Simulation summary

The initial uptake of MoCl5 after the inhibitor acetylacetone (enol) (100 Pa; a layer with a one-molecule gap in each cell wherever it stays) on bare Mo(110) surface against an AlN(0001) surface with mixed NH$_{2}$/NH$_{3}$ termination, three NH$_{2}$ for every NH$_{3}$ on the top Al atoms (P$_{prec}$ = 10 Pa) was studied in transition-state theory on rev-vdW-DF2//r²SCAN+rVV10 (no better than guessing on published processes) (remark: this method missed its lab check on sticking probabilities; first steps on ideal surfaces, not a film's selectivity; the limits are for a further step that takes 1 s or no time; this approach missed its lab check on selectivity; uptake on AlN may be too low; uptake on Mo(110) may be too high), where its lower estimate of log10 of the relative uptake rate, Mo(110) vs. AlN, at T = 550 °C equals 1.6 and its upper limit of the common logarithm of the uptake rate on Mo(110) divided by that on AlN, 550 °C equals 4.7.